Computed values

According to CCSD(T)//ωB97X-D3(BJ), the gas-phase dissociation InMe(SiMe3) → In(SiMe3) + CH3 (remark: not checked against measurements) has a bond dissociation energy at 0 K of 1.38 eV. At the RPBE on rescaled r2SCAN geometries level, a freestanding (100) thin film (t = 0.49 nm) of Ni$_{2}$Si (Pnma, orthorhombic) (12 atomic layers, both faces Ni-terminated and cut 0.63 Å above the next Ni layer) (remark: this method missed its lab check on elements' work functions) shows a Φ of 4.66 eV.